## lanthanum yttrium rhodium arsenide (La2YRh4As3) (#115)
r2SCAN results
ρλ product along the least favorable axis: 80.5 ×10⁻¹⁶ Ω m²

## 6H perovskite NaBa3Os2O9
r2SCAN results
optical reflectivity R at 450 nm: 16 %
optical reflectivity R at 550 nm: 29 %
optical reflectivity R at 633 nm: 21 %
optical reflectivity R at 650 nm: 19 %

## C7H7LiO4 (#14)
r2SCAN+rVV10 results
volume per atom: 9.5 Å³ per atom

## yttrium gold sulfide (Y6Au2S) (#14)
r2SCAN results
plasma frequency: 1.37 eV
root-mean-square Fermi velocity: 1.61 ×10⁵ m/s
ρλ: 45.8 ×10⁻¹⁶ Ω m²
smallest intraband plasma frequency: 1.16 eV
plasma frequency along the direction where it is highest: 1.62 eV
resistivity scaling figure of merit ρλ for the best axis: 34.9 ×10⁻¹⁶ Ω m²